First-principles data

When BiBO3 (Pna21) is calculated with HSE, the calculated electronic band gap is 4.09 eV.
We ran r2SCAN+D4 on SbSBr (Pnma) and found that its volumetric mass density is 4.76 g/cm^3 and its decomposition energy ΔE$_d$ (compound minus competing phases) is -40 meV atom⁻¹. In experiments on SbSBr (Pnma), the density is 4.94 g/cm³ (298 K, X-ray).